DFT results

barium zirconium oxide (Ba2Zr3O8) (C2/m) by r2SCAN meta-GGA → mean Zr–neighbor distance (6 nearest neighbors) 2.124 Å
ZrZn3 intermetallic (P63/mmc), Sc replacing Zr (ScZr), 1 in every 6 substituted by GGA-PBEsol → substitution energy -0.09 eV